DFT results

CuPbPF (P4/mmm), same cell size and shape as SnCuPF by SCAN → theoretical energy gap 0.00 eV
half-Heusler MnNiSb, +1.2% uniaxial deformation along [001] by TPSS → net magnetization 1.33 μB per atom [observed: unstrained MnNiSb (C1b, F-43m): saturation moment per atom = 1.28 μB]